PET-OMAD-S+D3(BJ) (machine-learned potential) run on Li2HgSiS2Se2 [C2] finished: average volume per atom = 20.7 Å³ per atom
DFT (r2SCAN) run on barium tetrathiophosphate (Ba3P2S8) [R-3m] finished: electron effective mass = 0.42 m0
DFT (r2SCAN) run on niobium diboride (NbB2) [I41/amd] finished: ρ(300 K) = 9.5 μΩ-cm; vs lab value: NbB2 (P6/mmm): resistivity 12 μΩ cm (293 K)
DFT (PBEsol) run on Au2InGaTe4 [I-42m] finished: formation energy = -0.16 eV per atom
DFT (r2SCAN) run on Y2Ag2Se3S [Cm], external pressure of 6 GPa finished: average volume per atom = 22.6 Å³ per atom
HISS+SOC run on CaCdSi [P4/nmm] finished: density of states N(E) averaged over approximately E_F ± 0.4 eV = 0.117 states/eV per atom
r2SCAN+D4 run on Zn3PI3 [Pm] finished: static relative permittivity = 8.8
DFT (r2SCAN) run on K2Li2PbO4 [C2/m] finished: average volume per atom = 13.5 Å³ per atom
vdW-DF3-opt2 run on Y2CuPd [Fm-3m] (remark: without LO-TO splitting) finished: highest-frequency Γ mode without LO–TO splitting = 168 cm⁻¹
PET-OMAD-S (machine-learned potential) run on Ba2AgO2Br [R-3m] finished: average κ_L at room temperature = 2.830 W m-1 K-1, lattice thermal conductivity κ_⊥ (normal to c) at room temperature = 2.983 W m-1 K-1, lattice thermal conductivity in the c direction at room temperature = 2.523 W m-1 K-1, Tr(κ_L)/3 at room temperature with zero isotopic mass variance = 2.844 W m-1 K-1
DFT (r2SCAN) run on Pd2NiSi6 [P-3m1] finished: crystal density = 5.411 g/cc, average nearest-neighbor distance = 2.401 Å, unit-cell parameter a = 3.963 Å, unit cell dimension c = 9.927 Å, mean bond length between the Pd site and its 8 nearest neighbours = 2.479 Å
DFT (r2SCAN) run on PbZn2SeTe2 [Cm] finished: static relative permittivity = 12.0
DFT (r2SCAN) run on YSc3S8 [P1] (remark: without LO-TO splitting) finished: highest-frequency Γ mode without LO–TO splitting = 526 cm⁻¹
DFT (PBEsol) run on stannite-type Cu2HgGeTe4 finished: lowest q = 0 optical phonon frequency ν_opt (minus sign if imaginary) = 35.95 cm⁻¹
PET-OMat-S (machine-learned potential) run on HfScCu [P4/mmm] finished: shear modulus (VRH average) = 34.24 GPa, modulus of elasticity (Hill average) = 90.99 GPa, elastic modulus C11 = 122.9 GPa, elastic modulus C12 = 63.67 GPa, elastic modulus C13 = 76.00 GPa, elastic modulus C33 = 119.2 GPa
hybrid DFT (HSE06) run on YIn2AlN4 [Cmmm] finished: theoretical VBM–CBM gap = 1.44 eV
WC run on RhCu2 [C2/m] finished: density of states N(E) averaged over approximately E_F ± 0.2 eV = 1.260 states/eV per atom
rev-vdW-DF2 run on Zr3MoC2N2 [P-6m2] finished: density of states N(E) averaged over approximately E_F ± 0.2 eV = 0.260 states/eV per atom
DFT (LDA) run on HgNi [Pm-3m], -0.75% (001) biaxial strain finished: theoretical VBM–CBM gap = 0.00 eV
DFT (PBEsol) run on Ta3Ti3N4 [P4mm] finished: average volume per atom = 11.6 Å³ per atom
B1WC run on Lu4S3O4 [Amm2] finished: theoretical VBM–CBM gap = 3.02 eV
DFT (PBEsol) run on ScNi2Al [P4/mmm] finished: Θ_D (elastic) = 397.6 K
PET-OMat-S (machine-learned potential) run on NbRh2Al3 [P4/mmm], +2% biaxial strain in the (001) plane, other dimensions held finished: energy relative to the unstrained structure = 13.20 meV per atom, mean in-plane stress (negative in compression) = 6.878 GPa
DD-r2SCANH run on Cd2Zn4Se4STe [P1], lattice parameters set to Mg2Zn4Se4STe values finished: theoretical VBM–CBM gap = 2.69 eV